Simulation summary

θ-Al<sub>2</sub>O<sub>3</sub> (#12), N-for-O substitution complexed with a N-for-O substitution, in its lowest form at each charge | DFT-HSE06 (remark: not checked against measurements) | relaxation volume (charge 0) 3.7 Å³ | slope of the formation energy with tensile biaxial strain in the (001) plane (charge 0) -235 meV/% | slope of the formation energy with tensile strain under uniaxial stress along [100] (charge 0) -118 meV/%
HfO2 (Pca21), Y on Hf's site next to interstitial H, in its lowest form at each charge | DFT-r2SCAN (remark: not checked against measurements) | relaxation volume (charge -2, Fermi level at the valence band top) 10.1 Å³ | relaxation volume (charge -2, Fermi level at the conduction band bottom) 6.5 Å³ | slope of the formation energy with tensile biaxial strain in the (001) plane (charge -2, Fermi level at the valence band top) -100 meV/% | slope of the formation energy with tensile strain under uniaxial stress along [100] (charge -2, Fermi level at the valence band top) 13 meV/%